DFT results

When the (11-20) surface of In4AlP3As2 [R3m] (8.2 Å film) is calculated with LDA, the mean distance to the nearest neighbour is 2.477 Å, the distance between the film's outermost nuclei is 7.044 Å and the shortest distance between two atoms is 2.341 Å.
We ran PBEsol on Ni3Sn4 (001) [C2/m, No. 12] (d_slab = 15.0 Å) and found that its mean distance to the nearest neighbour is 2.547 Å, its distance between the film's outermost nuclei is 13.11 Å and its shortest distance between two atoms is 2.458 Å.
We ran PBE on the (010) surface of Na2CoRuO4 [C2/m] (6.1 Å film) and found that its mean distance to the nearest neighbour is 2.028 Å, its distance between the film's outermost nuclei is 5.213 Å and its shortest distance between two atoms is 1.921 Å.
We ran LDA on RbFeMo2O8 (10-10) [P-3m1, No. 164] (d_slab = 9.7 Å) and found that its mean distance to the nearest neighbour is 1.805 Å, its distance between the film's outermost nuclei is 7.656 Å and its shortest distance between two atoms is 1.645 Å.
We ran PBE+D3(BJ) on a two-dimensional structure of rhombohedral InSe (2L) and found that its mean distance to the nearest neighbour is 2.661 Å, its height between the outermost atoms is 13.70 Å and its mean spacing of the layers is 8.321 Å.
We ran PBE on the (100) surface of Ag2BrI [C2/m] (12.8 Å film) (remark: doubtful: the cells may differ in a second way, such as a distortion that only some of them made, so their differences needn't come from the stated change) and found that its mean distance to the nearest neighbour is 2.743 Å, its distance between the film's outermost nuclei is 12.00 Å and its shortest distance between two atoms is 2.596 Å.
When the (11-20) surface of Na3Cl2Br [P-6m2] (4.0 Å film) is calculated with PBE, the mean distance to the nearest neighbour is 2.670 Å, the distance between the film's outermost nuclei is 2.680 Å and the shortest distance between two atoms is 2.628 Å.
We ran PBEsol on Hf3Ge2 (100) [P4/mbm, No. 127] (d_slab = 3.6 Å) and found that its mean distance to the nearest neighbour is 2.742 Å, its distance between the film's outermost nuclei is 2.071 Å and its shortest distance between two atoms is 2.632 Å.
We ran PBEsol on MnFe5 (100) [P2/m, No. 10] (d_slab = 9.6 Å) (remark: doubtful) and found that its mean distance to the nearest neighbour is 2.301 Å, its distance between the film's outermost nuclei is 8.542 Å and its shortest distance between two atoms is 2.131 Å.
When the (001) surface of AgFeAs [P4/nmm] (6.1 Å film) is calculated with PBE (remark: doubtful), the mean distance to the nearest neighbour is 2.526 Å, the distance between the film's outermost nuclei is 3.895 Å and the shortest distance between two atoms is 2.409 Å.
When NaBiSSe (11-20) [R3m, No. 160] (d_slab = 4.1 Å) is calculated with PBE, the mean distance to the nearest neighbour is 2.626 Å, the distance between the film's outermost nuclei is 2.095 Å and the shortest distance between two atoms is 2.541 Å.
We ran PBEsol on CoWP (001) [Pnma, No. 62] (d_slab = 10.0 Å) and found that its mean distance to the nearest neighbour is 2.242 Å, its distance between the film's outermost nuclei is 8.753 Å and its shortest distance between two atoms is 2.149 Å.
We ran PBEsol on In2Bi (11-20) [P-6m2, No. 187] (d_slab = 13.6 Å) and found that its mean distance to the nearest neighbour is 3.147 Å, its distance between the film's outermost nuclei is 11.13 Å and its shortest distance between two atoms is 3.038 Å.
We ran r2SCAN+D3(BJ) on a two-dimensional structure of ordered WS0.5Se1.5 [Pmc2_1, No. 26] (2L) and found that its mean distance to the nearest neighbour is 2.468 Å, its height between the outermost atoms is 9.882 Å and its mean spacing of the layers is 6.497 Å.
When zinc-blende CdS (110) [F-43m, No. 216] (d_slab = 10.4 Å) is calculated with PBE, the mean distance to the nearest neighbour is 2.515 Å, the distance between the film's outermost nuclei is 8.653 Å and the shortest distance between two atoms is 2.475 Å.
We ran PBE+D3(BJ) on a sheet of In2SbBi [P4mm] (2 layers) and found that its mean distance to the nearest neighbour is 3.009 Å, its height between the outermost atoms is 8.806 Å and its mean spacing of the layers is 5.069 Å.
We ran PBE on a two-dimensional structure of ordered HfTe0.5Se1.5 and found that its mean distance to the nearest neighbour is 2.717 Å, its height between the outermost atoms is 3.413 Å, its lattice constant a is 3.819 Å, its lattice constant b is 6.615 Å, its mean distance from Se to its 3 nearest neighbours is 2.686 Å and its mean distance from Te to its 3 nearest neighbours is 2.905 Å.
We ran PBEsol on a sheet of CrBr2Cl and found that its mean distance to the nearest neighbour is 2.403 Å, its height between the outermost atoms is 2.939 Å, its lattice constant a is 6.120 Å, its lattice constant b is 10.76 Å, its mean distance from Cl to its 2 nearest neighbours is 2.333 Å and its mean distance from Br to its 2 nearest neighbours is 2.474 Å.
When a two-dimensional structure of MoSSe [Pnma, No. 62] (4L) is calculated with r2SCAN+D3(BJ), the mean distance to the nearest neighbour is 2.440 Å, the height between the outermost atoms is 22.70 Å and the mean spacing of the layers is 6.429 Å.
When the (101) surface of Li4WO4 [I4/m] (8.7 Å film) is calculated with PBEsol, the mean distance to the nearest neighbour is 1.878 Å, the distance between the film's outermost nuclei is 7.519 Å and the shortest distance between two atoms is 1.860 Å.
When the (11-20) surface of WC-type TaC [P-6m2] (7.6 Å film) is calculated with PBEsol, the mean distance to the nearest neighbour is 2.138 Å, the distance between the film's outermost nuclei is 5.807 Å and the shortest distance between two atoms is 2.037 Å.
When the (110) surface of NiSi2 [Fm-3m] (9.6 Å film) is calculated with PBE, the mean distance to the nearest neighbour is 2.323 Å, the distance between the film's outermost nuclei is 7.778 Å and the shortest distance between two atoms is 2.283 Å.
When the (110) surface of ZrTiS2 [P4mm] (7.4 Å film) is calculated with PBEsol, the mean distance to the nearest neighbour is 2.421 Å, the distance between the film's outermost nuclei is 5.456 Å and the shortest distance between two atoms is 2.270 Å.
When SrMg2Bi2 (11-20) [P-3m1, No. 164] (d_slab = 7.3 Å) is calculated with PBE, the mean distance to the nearest neighbour is 3.007 Å, the distance between the film's outermost nuclei is 5.263 Å and the shortest distance between two atoms is 2.894 Å.